DFT results

Q: What does r2SCAN+rVV10 give for Pt2GaSe5F in Pnma?
A: The average volume per atom is 20.5 Å³ per atom.